Calculated properties

[PBEsol ΔSCF on r²SCAN+rVV10 geometries] clean m-ZrO₂(1̄11), Cl atom (bonded to Ta; Cl-Ta 2.31 Å; one of 2 alike) of intact adsorbed TaCl5, coverage 0.75 per nm² (remark: its lab check passed, but had no case like this): binding energy Eb of the chlorine 2p3/2 level with respect to the vacuum level of the surface without adsorbates (calibrated to one measured line) = 204.05 eV